According to r2SCAN + T-matrix and Boltzmann transport, zirconium on the carbon site in 4H-silicon carbide (polytype 4H, site C(k), defect charge +2, Zr off-site after relaxation, defect density 1e20 cm^-3, scattering by free carriers excluded, direction-averaged) (remark: this method missed its lab check on dopants that give free carriers; the defect's scattering is probably a little low) has a lattice thermal conductivity at 300 K (free paths limited by boundaries to 20 nm) of 19.8 W/(m K), a lattice thermal conductivity at 300 K (free paths limited by boundaries to 100 nm) of 35.0 W/(m K) and a lattice thermal conductivity at 300 K (free paths limited by boundaries to 1000 nm) of 52.2 W/(m K).